Calculated properties

Within rev-vdW-DF2, the sublimation 1/2 Ag2(C10H19N2)2(s) → AgC10H19N2(g) (C10H19N2 has SMILES CC(C)(C)N=C1CCC(C)(C)[N-]1) (molecular crystal, space group P21/c, 2 formula units per primitive cell) (remark: this method missed its lab check on differences between like compounds) is found to have a ΔZPVE (solid → vapor) of -5.7 kJ mol⁻¹. Within HSE06 on r2SCAN geometries, an O atom (bonded to 1 In and 3 Zn; 2.54 Å from the defect) at interstitial H (charge -1; as a hydroxyl; nearest metals Zn at 2.4 Å, In at 2.5 Å, Zn at 2.6 Å, In at 2.7 Å and Zn at 2.7 Å) in amorphous InZnO_x (In/Zn = 1/2) (remark: such values missed their lab check; a learned potential made the glass; it may ionize in a larger cell; metals trap two of the electrons, and in HSE06 such forms are almost never as stable as charge +1) is found to have a ¹⁷O quadrupole coupling constant (C_Q) of 2.29 MHz. Within r2SCAN, a tungsten-for-zirconium substitution in hafnium zirconium oxide HfZrO₄ (space group P-1) (an ordered alloy) (remark: this charge state isn't settled) is found to have a nearest-neighbour distance d_NN of W (neighbour: O), charge -4 of 2.10 Å and a distance of the W atom from the lattice site, charge -4 of 0.63 Å. the reaction C2H2* → CHC* + H* on Al/Cu-terminated η2-CuAl(001) (axes b < c < a) was studied in r2SCAN+rVV10//rev-vdW-DF2 (remark: the same calculation in rev-vdW-DF2 missed its lab check), where its E_a from the adsorbed reactant equals 1.57 eV and its apparent activation barrier, referenced to the gas-phase reactant equals -0.50 eV. Within LAK on r2SCAN geometries, an In atom (bonded to 5 O; 3.36 Å from the defect) at interstitial H (charge +1; as a hydroxyl; nearest metals Ga at 2.4 Å, Ga at 2.5 Å, Ga at 2.5 Å, Zn at 2.6 Å and In at 3.1 Å) in amorphous In-Ga-Zn oxide (In:Ga:Zn = 1:3:2) (remark: such values missed their lab check, which had only other elements; a learned potential made the glass) is found to have a quadrupole coupling constant C_Q of ¹¹⁵In of 286 MHz. Within PBEsol on rescaled r2SCAN geometries, the Cu-N pair (Cu on Ru's site and interstitial N) in RuAl intermetallic (space group Pm-3m) (CsCl type structure, 108-site supercell, 3.72 Å apart, sharing 1 host neighbour, N beside 2 Al and 4 Ru) (remark: not checked against measurements) is found to have an E_b (positive if bound) of -0.092 eV. Within LDA on r2SCAN+rVV10 geometries, an unsupported (010) nanosheet comprising 6 cationic layers of orthorhombic Pbcn-ZrO₂ (indexed on a 5.0 × 5.6 × 5.2 Å cell, with 2 H2O taken up on each face per 26 Å² cell) (remark: not checked against measurements) is found to have an energy of the parent bulk crystal relative to the bulk monoclinic (P21/c) phase of 198.1 meV per cation. Within detailed balance with unit sticking on r2SCAN+rVV10//rev-vdW-DF2, AlBr3 adsorbed on Al-terminated D023-ZrAl3(110) (remark: the same calculation in rev-vdW-DF2 missed its lab check on binding energies) is found to have a log10 of the desorption rate constant in s⁻¹ at 200 °C of -8.8, a log10 of the desorption rate constant in s⁻¹ at 300 °C of -4.4 and a log10 of the desorption rate constant in s⁻¹ at 400 °C of -1.4. Within rev-vdW-DF2//r2SCAN+rVV10, the removal of one surface atom as SiF2(g) on Si(100)-(2×1):Br (one Br on each dimer atom) with 5.1 Br per nm² replaced by F (1.18 nm² cell) (remark: not checked against measurements; an upper bound) is found to have a minimum removal energy over the sites sampled, any ligands coming from the surface of 4.13 eV. HF-exposed β-Si₃N₄(10-10) with 4.5 NH₂/nm² and 4.5 NH/nm², after 4.5 HF/nm² had adsorbed (1.32 nm² cell) was studied in RPBE//r2SCAN+rVV10, where its E_vac(modified) − E_vac(unmodified), each relative to the potential deep in the slab equals 0.27 eV. Within r2SCAN, an O atom (bonded to 1 Ga and 3 Zn; 3.68 Å from the defect) at an O vacancy (charge 0; the missing O was bonded to 2 In and 2 Zn; nearest metals In at 1.8 Å, In at 1.9 Å, Zn at 2.0 Å, Zn at 2.6 Å and Ga at 3.7 Å) in a-In–Ga–Zn–O with cation ratio In:Ga:Zn = 5:1:6 (remark: not checked against measurements; a learned potential made the glass; with the core hole its sign may differ) is found to have an initial-state ΔBE(O 1s) vs. the O mean in the defect-free film of -0.53 eV and an O 1s binding energy shift in the initial-state approximation, relative to the same atom without the defect of -0.27 eV. A top Zn atom (originally bonded to 5 F) carrying 2 acnac (the surface has 2 F fewer; acnac = 4-iminopent-2-en-2-olate) on (110) facet of ZnF₂ (1.65 nm² cell) was studied in r2SCAN+rVV10 (remark: a state may be metastable), where its Bader charge of the Zn atom equals 1.50 e, its overall QTAIM (Bader) charge of the ligands equals -1.12 e, its Δz(Zn), outward positive equals 0.18 Å, its shortest Zn–surface bond length equals 2.00 Å and its number of remaining Zn–surface bonds equals 4. Within ωB97M-V without VV10//ωB97X-D3(BJ), gaseous La(allyl)3 (name: tris(allyl)lanthanum) is found to have a molecular dipole moment of 1.40 D. A Ti atom (in Br3Ti; bonded to 3 Br, and to 3 Ni and Si of the surface) of reacted TiBr4 (split into Br3Ti (on Ni and Si) and Br (on Si)) on pristine NiSi(010) in the Pnma setting with b as the smallest lattice parameter (coverage 0.89 per nm²) was studied in PBEsol ΔSCF on r2SCAN+rVV10 geometries (remark: not checked against measurements; the thin slab distorts; the surface is metastable, as it has a lower form; other products may be lower; less sure for a transition metal in a compound), where its shift in Ti 2p3/2 core ionisation energy (binding energy plus adsorbate-free surface work function) relative to titanium attached to 4 Br in TiBr₄ gas equals -4.27 eV. Within RPBE//rev-vdW-DF2, HBr* + O* → OH* + Br* on the Mo/Si-terminated (110) surface of tetragonal MoSi₂ is found to have a ΔE‡ from the separately adsorbed reactants of 0.24 eV. Within r2SCAN molecular dynamics, the recoil ejection of SiF2 from the surface of non-crystalline SiO₂ with free OH, rearranged, then with added HF at an areal density of 5.5 nm⁻² (kick along the outward normal to the group SiF2 as a whole, which has 2 Si-O bonds to the surface and whose Si lies 2.10 Å below the highest atom, 1.45 nm² cell at 0 K, one trajectory after a recoil of 19.89 eV) (remark: a learned potential made the glass) is found to have a potential energy change at 7.09 fs of 2.16 eV, a potential energy change at 14.27 fs of 4.62 eV, a potential energy change at 22.92 fs of 7.06 eV, a potential energy change at 32.37 fs of 9.04 eV, a potential energy change at 44.34 fs of 10.45 eV and a potential energy change at 57.84 fs of 10.83 eV. Ga on Ti's site in TiN (space group Fm-3m) (rich limits set by the pure elements or spontaneous vacancies, ignoring other compounds) was studied in RPBE on r2SCAN geometries (remark: not checked against measurements), where its solution energy of Ga under Ti-rich conditions, relative to bulk Ga equals 3.23 eV and its solution energy of Ga under N-rich conditions, relative to bulk Ga equals 1.47 eV. A free-standing 0.66 nm thick (112) film of niobium phosphide NbP (space group I4₁md) (6 atomic layers, unlike faces with the top one Nb-terminated, with 3.4 N atoms/nm² adsorbed in an ordered layer on the top face) was studied in PBEsol on rescaled r2SCAN geometries (remark: functionals differ widely on its moments), where its maximum atomic magnetic moment equals 0.00 Bohr magnetons. Within HSE06 (partly with r2SCAN force constants) + T-matrix and Boltzmann transport, Ba on In's site in ZnInGaO4 (space group R3m) (ordered model, charge -1, no free-carrier scattering, averaged over directions) (remark: the same calculation in r2SCAN missed its lab check on dopants that give free carriers; the defect's scattering is probably a little low; the real, disordered material conducts heat much less well) is found to have a lattice thermal conductivity at 300 K for a defect concentration of 1 × 10¹⁷ cm⁻³ of 24.6 W/mK, a lattice thermal conductivity (LTC) with 1 × 10^18 defects/cm^3 at T = 300 K of 24.4 W/mK, a phonon contribution to the thermal conductivity at 300 K with 1 × 10¹⁹ defects per cm³ of 23.3 W/mK, a lattice thermal conductivity κ_L (300 K, 1e20 defects/cm³) of 19.8 W/mK and a k_L (300 K, defect conc. 1e21 cm⁻³) of 11.7 W/mK. A Mo atom (bonded to 6 C) of intact adsorbed Mo(CO)6 on clean (101) face of TiO₂ in the anatase structure (coverage 0.86 per nm²) was studied in r2SCAN ΔSCF on r2SCAN+rVV10 geometries (remark: not checked against measurements; less sure for a transition metal in a compound), where its Mo 3d5/2 chemical shift relative to Mo bonded to 6 C in gas-phase hexacarbonylmolybdenum(0) equals -0.23 eV, its initial-state part of the Mo 3d5/2 shift (relative to Mo bonded to 6 C in gaseous hexacarbonylmolybdenum) equals 0.74 eV and its final-state (screening) part of the Mo 3d5/2 shift (relative to Mo bonded to 6 C in gaseous hexacarbonylmolybdenum) equals -0.97 eV. Within binary-encounter-Bethe (BEB) theory on G0W0 levels//ωB97X-D3(BJ), gaseous RuF(CO)3 (name: tricarbonylfluororuthenium) (remark: not checked against measurements) is found to have a total cross section for ionization by electron impact at 70 eV of 15.4 Å², a total cross section for ionization by electron impact at 100 eV of 15.7 Å², a total cross section for ionization by electron impact at 200 eV of 13.6 Å², a total cross section for ionization by electron impact at 500 eV of 8.52 Å² and a total cross section for ionization by electron impact at 1000 eV of 5.31 Å². Within harmonic transition-state theory on optB88-vdW//rev-vdW-DF2, the surface reaction CH₃CH(CH₃)OH* → CH₃C(CH₃)OH* + H* on the (111) face of iridium at an initial methylcyclopentadienyl (MeCp) coverage of 1.9 nm⁻² (1.61 nm² cell) (remark: the same calculation in rev-vdW-DF2 missed its lab check on clean surfaces' barriers; may be too fast, as any rise to the separated fragments isn't counted) is found to have a log10(k_f/s⁻¹) at 200 °C of 5.6, a log10(k_f/s⁻¹) at 300 °C of 6.8 and a log10(k_f/s⁻¹) at 400 °C of 7.7. the encounter complex in the gas-phase protolytic reaction of Ti(CH₃O)₃F with CH₃OH yielding Ti(CH₃O)₄ and HF (singlet) was studied in ωB97M-V//ωB97X-D3(BJ) (remark: not checked against measurements), where its enthalpy change from the free reactants at 298 K equals -40.7 kJ mol⁻¹. Within r2SCAN+rVV10, a single Hf adatom on Ru(0001), with a full layer of H in fcc hollows (remark: this method missed its lab check on metal adatoms; the adatom is metastable, as it's lower once it enters or rearranges the surface) is found to have an energy of adsorption from the free atom (negative for stable adsorption) of -5.794 eV. Within optB88-vdW//rev-vdW-DF2, the reaction Si2H6* → 2 SiH3* on Ru/Si-terminated CsCl-type RuSi(110) precovered with 3.1 PF3 per nm² (0.97 nm² cell) (remark: the same calculation in rev-vdW-DF2 missed its lab check on clean surfaces' barriers; the barrier may be too low, as DFT didn't follow the whole path) is found to have a reverse reaction barrier with respect to separately adsorbed products of 1.28 eV, an apparent activation barrier, referenced to the gas-phase reactant of -1.03 eV and a transition-state energy relative to that on the clean surface, both referenced to the gas phase of 0.67 eV. Within HSE06 on r2SCAN geometries, an O atom (bonded to 3 Ga; 2.65 Å from the defect) at an O vacancy holding two H (charge 0; as two H on metals; the missing O was bonded to 2 In and 2 Ga; nearest metals Ga at 2.0 Å, Ga at 2.0 Å, In at 2.6 Å, In at 2.6 Å and Ga at 3.5 Å) in amorphous InGaO_x (In/Ga = 2/1) (remark: such values missed their lab check; a learned potential made the glass) is found to have a ¹⁷O quadrupole coupling constant (C_Q) of 4.84 MHz. An O atom (bonded to 3 Ga; 3.87 Å from the defect) at interstitial H (charge -1; as a hydroxyl; nearest metals Ga at 2.4 Å, Ga at 2.7 Å, In at 2.8 Å, In at 3.0 Å and Ga at 3.1 Å) in a-In–Ga–Zn–O with cation ratio In:Ga:Zn = 1:4:1 was studied in r2SCAN (remark: such values missed their lab check; a learned potential made the glass; metals trap two of the electrons, and in HSE06 such forms are almost never as stable as charge +1), where its ¹⁷O quadrupole coupling constant (C_Q) equals 4.93 MHz and its EFG tensor asymmetry equals 0.51. the fourth transition state in the aqueous cleavage of the Si-Si bond of Si(SiH3)2F-SiH3 (a cluster model of silicon) by NH2O⁻ (3 further explicit waters, etchant at 1 mol/L, associative path; at this point: H transfer) was studied in B3LYP-D4/C-PCM, where its Si–Si_LG distance (LG: leaving group) equals 4.081 Å and its imaginary frequency magnitude equals 1090 cm^-1. A rhenium-for-zinc substitution in wurtzite ZnO (space group P6₃mc) (net spin 2 μB at charge +3 and 3 μB at charge +2) was studied in HSE06 + one-dimensional multiphonon theory (remark: from an extrapolated curve; such values missed their lab check badly, and real capture can be far faster), where its σ_n(T = 300 K) for direct multiphonon capture of an electron at a defect of charge +3 equals 4.2e-14 cm², its σ_n(T = 150 K) for direct multiphonon capture of an electron at a defect of charge +3 equals 7e-15 cm², its nonradiative electron capture coefficient at 300 K, direct multiphonon emission, for a center initially in charge state +3 equals 9.9e-07 cm³/s and its E_a of the electron capture cross section around 300 K, defect initially in charge state +3 equals 0.05 eV. Within harmonic transition-state theory on r2SCAN+rVV10//rev-vdW-DF2, the conversion of adsorbed Rh(acac)3 into adsorbed Rh(acac)2 plus adsorbed acac on Rh(111) covered beforehand with 1.3 acac per nm² (1.57 nm² cell, acac: acetylacetonate) (remark: the same calculation in rev-vdW-DF2 missed its lab check on clean surfaces' barriers; the energy of spin polarization is rev-vdW-DF2's; any barrier to entering the layer is left out; DFT didn't follow the whole path; the slab's lower magnetic state isn't used; may be too fast, as any rise to the separated fragments isn't counted; further bonds break past the saddle) is found to have a log10 γ (reaction probability per gas-phase collision with the surface, no blocking by the layer, 300 °C) of -4.7. Ti–O bond cleavage in Ti(OH)₃-OTi(OH)₃ (a cluster model of TiO₂) by H₂PO₄⁻ in aqueous solution (3 further explicit waters, etchant at 1 mol/L, a path on which the metal first binds the new group) was studied in r2SCAN-D4/SMD//B3LYP-D4 (remark: this method missed its lab check; the change with temperature is unreliable; the metal has fewer neighbors than in many solids, so may react far more easily than its film; the metal may hold too few waters; ωB97M-V's barriers on metals are below measured ones; forms with a further bridge, which can be much lower, were left out), where its decadic logarithm of the Eyring–Polanyi rate per bond in s⁻¹ at 80 °C with etchant at 1 mol dm⁻³ equals 4.3 and its decadic logarithm of the Eyring–Polanyi rate per bond in s⁻¹ at 160 °C with etchant at 1 mol dm⁻³ equals 5.9. SiHCl₃ adsorbed on fluorinated rutile SnO₂(110) with 4.7 terminal and 4.7 bridging F per nm² (coverage 0.78 per nm², reacted: split into SiF2Cl2 (with F2 from the surface, unbound) and HCl (unbound), 1 Si-H and 1 Si-Cl bonds opened and 1 Cl-H bond formed) was studied in r2SCAN+rVV10 (remark: not checked against measurements; electrons probably enter the slab's conduction band, so it's sensitive to the cell and method; depends on the slab's thickness; other products may be lower), where its energy change on reactive adsorption of the gas-phase molecule (negative if exothermic) equals -1.00 eV.